Simulation summary

YAl2 (yttrium dialuminide) (space group Fd-3m), neutral V(Al) defect, 24-atom host supercell, Al-rich regime
functional: DFT-PBEsol
E_form: 2.2 eV

Na6GeSe (space group P-6m2), neutral V(Na) defect (9-fold site), 24 atoms per supercell, pure elements as reference
functional: DFT-PBE
E_form: 0.7 eV

La2Y2Lu2O9 (space group P3m1), neutral V(O) defect (next to 1 Lu and 3 Y), 45 atoms per supercell, pure elements as reference
functional: DFT-r2SCAN
remark: doubtful: it includes the strain energy of another functional's geometry
E_form: 7.0 eV

Pt4CuAl10 (space group I4/mmm), neutral V(Al) defect (site 1 of 3), 30 atoms per supercell, pure elements as reference
functional: DFT-PBE
E_form: 2.3 eV

GaAl2Sb3 (space group P3m1), neutral Ga(Al) defect (site 2 of 2), 24 atoms per supercell, pure elements as reference
functional: PET-OMAD-S (machine-learned potential)
E_form: 0.0 eV

Re2RuPtSi2 (space group Pmn21), neutral V(Pt) defect, 24 atoms per supercell, pure elements as reference
functional: DFT-PBEsol
E_form: 1.6 eV

In2GaTe3 (space group P-3m1), neutral N(i) defect, 24 atoms per supercell, pure elements as reference
functional: DFT-r2SCAN
E_form: 1.8 eV

β-trisilicon tetranitride (space group P63/m), neutral V(Si) defect, 28-atom host supercell, N-rich regime
functional: DFT-r2SCAN
remark: doubtful
E_form: 8.9 eV

Zn4S3Se (space group P3m1), neutral V(Zn) defect (site 2 of 4), 32 atoms per supercell, pure elements as reference
functional: PET-OMat-S (machine-learned potential)
E_form: 3.5 eV

W3Mo5 (space group Pmmm), neutral V(W) defect (next to 6 Mo and 2 W), 32-atom host supercell, W-rich regime
functional: DFT-PBE
remark: doubtful
E_form: 3.0 eV

half-Heusler ZrCoBi, neutral Zr(Co) defect, 24 atoms per supercell, pure elements as reference
functional: DFT-r2SCAN
E_form: 5.2 eV

TiSi (titanium monosilicide) (space group Cmmm), neutral N(i) defect, 32-atom host supercell, Si-rich regime
functional: MACE-MPA-0 (machine-learned potential)
E_form: -0.7 eV

rutile MoO2 (space group P42/mnm), neutral O interstitial, 24-atom cell, O-rich
functional: DFT-PBE
remark: doubtful
E_form: 0.1 eV

Nb2S3Te (space group P3m1), neutral Nb vacancy (6-fold site), 24-atom cell, from the pure elements
functional: optB88-vdW
remark: doubtful: it includes the strain energy of another functional's geometry
E_form: 5.5 eV

ZnMn2Se4 (space group I41/amd), neutral Mn(Zn) defect, 28 atoms per supercell, pure elements as reference
functional: MS2
remark: doubtful: it includes the strain energy of another functional's geometry
E_form: 0.1 eV

Si2CGe (space group Pmm2), neutral V(Si) defect (next to 2 C), 32 atoms per supercell, pure elements as reference
functional: DFT-r2SCAN
remark: doubtful: it includes the strain energy of another functional's geometry
E_form: 1.7 eV